A surface Rh atom (bonded to 9 Rh, and to N of the adsorbate; 0.3 Å above the adsorbate-free surface's top heavy atom; one of 2 alike) beside intact adsorbed Ta(NMe2)5 on adsorbate-free Rh (111) facet (coverage 1.01 per nm²) was studied in PBEsol ΔSCF on r2SCAN+rVV10 geometries (remark: its lab check passed, but had no case like this; at best metastable, as a reacted form is lower), where its core-level Rh 3d5/2 binding energy (from the Fermi level, calibrated to one measured line) equals 307.04 eV and its core-level Rh 3d5/2 binding-energy shift (relative to the substrate's own line) equals -0.18 eV.